MgCd4Se5 [I-4] | r²SCAN+D3(BJ) | hole effective mass (harmonic mean over directions) 0.315 m₀